Computed values

Formula; Case; Functional; Remark; Binding energy of occupied level 24 (counted from the highest, with levels of like energy grouped) [eV]
gaseous Si(NMe2)3(OiPr); name: tris(dimethylamino)(isopropoxy)silane; G0W0@ωB97X-D3(BJ)//ωB97X-D3(BJ); not checked against measurements; 30.6